Computed values

ordered In$_{0.5}$Al$_{0.5}$P$_{0.5}$As$_{0.5}$(100) surface [#31], thickness t = 10.2 Å by DFT (PBEsol) -> electron affinity (EA) 4.36 eV
wolframite-type MgMoO4 [P2/c], (110) surface, 3.6 Å film by HSE06 hybrid DFT -> electron affinity (EA) 2.78 eV
ordered Sr$_{0.8}$Ca$_{0.2}$S(100) surface [#139], thickness t = 6.3 Å by optB88-vdW -> electron affinity (EA) 2.81 eV
Ca$_{4}$PbTe$_{5}$(100) surface [#139], thickness t = 4.5 Å by HSE06 hybrid DFT -> electron affinity (EA) 2.84 eV